Crystal & Symmetry & Theory & Square root of the c-axis mean-square displacement (MSD) of Cu at 298 K [angstrom] & Square root of the mean-square displacement (MSD) of Cu along an axis normal to c at 298 K [angstrom] & Square root of the c-axis mean-square displacement (MSD) of Sc at 298 K [angstrom] & Square root of the mean-square displacement (MSD) of Sc along an axis normal to c at 298 K [angstrom] & Square root of the c-axis mean-square displacement (MSD) of In at 298 K [angstrom] & Square root of the mean-square displacement (MSD) of In along an axis normal to c at 298 K [angstrom] \\
\hline
trigonal Cu$_2$ScInO$_4$ & P$\bar{3}$m1 & DFT (r2SCAN) & 0.067 & 0.133 & 0.092 & 0.066 & 0.089 & 0.065 \\